With r²SCAN, we obtain for vanadium monoselenide [P63/mmc, hexagonal] (at 600 K) a median free path (heat carriers) of 11 nm, a median speed (heat carriers) of 2.6 km/s and a median lifetime (heat carriers) of 3.8 ps. With r²SCAN, we obtain for Cs3GdSb2O6 [P-3m1, trigonal] (at 600 K) a median free path (heat carriers) of 15 nm, a median speed (heat carriers) of 2.1 km/s and a median lifetime (heat carriers) of 7.8 ps. Calculations on BaCaFe4O8 [P-31m, trigonal] (at 300 K) with r²SCAN+U yield a median free path (heat carriers) of 12 nm, a median speed (heat carriers) of 2.6 km/s and a median lifetime (heat carriers) of 4.8 ps. With r²SCAN, we obtain for La2CuSnO6 [P21/m, monoclinic] (at 600 K) a median free path (heat carriers) of 15 nm, a median speed (heat carriers) of 2.6 km/s and a median lifetime (heat carriers) of 5.1 ps. Calculations on Co2(TeO3)Cl2 [P21/m, monoclinic] (at 300 K) with r²SCAN+U+rVV10 yield a median free path (heat carriers) of 24 nm, a median speed (heat carriers) of 2.3 km/s and a median lifetime (heat carriers) of 8.9 ps. With r²SCAN+U, we obtain for Ni4TiGeO8 [F-43m, cubic] (at 300 K) a median free path (heat carriers) of 130 nm, a median speed (heat carriers) of 3.7 km/s and a median lifetime (heat carriers) of 31 ps. Calculations on MgZnZrO4 [Imma, orthorhombic] (at 300 K) with r²SCAN yield a median free path (heat carriers) of 75 nm, a median speed (heat carriers) of 3.6 km/s and a median lifetime (heat carriers) of 19 ps. With r²SCAN+rVV10, we obtain for Cd2TeS [I-42d, tetragonal] (at 300 K) a median free path (heat carriers) of 150 nm, a median speed (heat carriers) of 1.8 km/s and a median lifetime (heat carriers) of 83 ps. Calculations on Co3(C2O4)(SeO3)2 [C2/m, monoclinic] (at 300 K) with r²SCAN+U yield a median free path (heat carriers) of 24 nm, a median speed (heat carriers) of 2.8 km/s and a median lifetime (heat carriers) of 7.6 ps. With r²SCAN, we obtain for CuAl2Cr3S8 [R3m] (at 600 K) a median free path (heat carriers) of 86 nm, a median speed (heat carriers) of 3.6 km/s and a median lifetime (heat carriers) of 24 ps. With r²SCAN, we obtain for InAsO3 [R3m, rhombohedral] (at 300 K) a median free path (heat carriers) of 56 nm, a median speed (heat carriers) of 2.4 km/s and a median lifetime (heat carriers) of 21 ps. Calculations on calcia [P63/mmc, hexagonal] (at 600 K) with r²SCAN yield a median free path (heat carriers) of 31 nm, a median speed (heat carriers) of 4.3 km/s and a median lifetime (heat carriers) of 6.7 ps. With r²SCAN, we obtain for YSiF7 [P21, monoclinic] (at 600 K) a median free path (heat carriers) of 3.2 nm, a median speed (heat carriers) of 2.9 km/s and a median lifetime (heat carriers) of 1.1 ps. With r²SCAN+rVV10, we obtain for Nd2TeS2 [P-3m1, trigonal] (at 300 K) a median free path (heat carriers) of 27 nm, a median speed (heat carriers) of 2.0 km/s and a median lifetime (heat carriers) of 13 ps. Calculations on Ca2MnN3 [P-1, triclinic] (at 300 K) with r²SCAN yield a median free path (heat carriers) of 18 nm, a median speed (heat carriers) of 3.7 km/s and a median lifetime (heat carriers) of 4.4 ps. Calculations on La4MnOSe6 [P63mc, hexagonal] (at 300 K) with r²SCAN yield a median free path (heat carriers) of 6.4 nm, a median speed (heat carriers) of 1.5 km/s and a median lifetime (heat carriers) of 4.0 ps.